triclinic Mn₃Fe₄V₆O₂₄ (space group P-1) by r2SCAN+U shifted to the HSE06 gap → refractive index at 589 nm (at 31° from c) 2.29, refractive index at 589 nm (at 15° from a) 2.35, refractive index at 589 nm (nearly perpendicular to the ac plane) 2.40